First-principles data

* MgSe2O5 (space group Pbcn, orthorhombic), Mg_i center: r2SCAN with HSE06 band edges (remark: further charges may be stable) number of unpaired electrons (q = +2) 0.00, number of unpaired electrons (q = +1) 1, number of unpaired electrons (q = 0) 0.00